zinc-blende GaP (F-43m), Ga on P's site, charge 0, spin 1, about C3v symmetry, nucleus: Ga with 3 P at 2.33 to 2.36 Å and 1 Ga at 2.50 Å, 2.5 Å from the atom with the most spin, mean of 3 alike
functional: DD-PBE0 on HSE06 geometries
remark: the ground state is unsure; the isotropic part lacks core polarization
isotropic ⁶⁹Ga hyperfine coupling a: 168 MHz
axial ⁶⁹Ga hyperfine coupling b (A∥ = a + 2b): 30.4 MHz

wurtzite GaN (P63mc), P on N's site next to interstitial Be, charge +1, spin 1/2, about Cs symmetry, nucleus: Ga with 4 N at 1.94 to 2.09 Å and 1 Be at 2.40 Å, 2.4 Å from the atom with the most spin, mean of 2 alike
functional: r²SCAN on HSE06 geometries
remark: this charge is never the stable one; the isotropic part lacks core polarization; in a test radical the isotropic part was over 25% off the all-electron value
isotropic ⁶⁹Ga hyperfine coupling a: 21.1 MHz
axial ⁶⁹Ga hyperfine coupling b (A∥ = a + 2b): 16.1 MHz

beta-Ga2O3 (C2/m), Si on Ga's site next to Zn on Ga's site, charge +1, spin 1/2, on the Ga site with 4 O at a mean 1.84 Å and the Ga site with 4 O at a mean 1.84 Å, about C1 symmetry, nucleus: Ga with 4 O at 1.82 to 1.87 Å, 3.26 Å from the atom with the most spin
functional: PBEsol on HSE06 geometries
remark: the isotropic part lacks core polarization
isotropic ⁶⁹Ga hyperfine coupling a: -28.6 MHz
axial ⁶⁹Ga hyperfine coupling b (A∥ = a + 2b): 0.82 MHz

zinc-blende GaAs (F-43m), Au on Ga's site, charge 0, spin 1, about C3v symmetry, nucleus: Ga with 4 As at 2.43 to 2.45 Å, 4.12 Å from the atom with the most spin, mean of 3 alike
functional: DD-PBE0 on HSE06 geometries
remark: the ground state is unsure; sensitive to the k-mesh; rough, as it's sensitive to the k-mesh; the isotropic part lacks core polarization
isotropic ⁶⁹Ga hyperfine coupling a: -14.3 MHz
axial ⁶⁹Ga hyperfine coupling b (A∥ = a + 2b): -0.32 MHz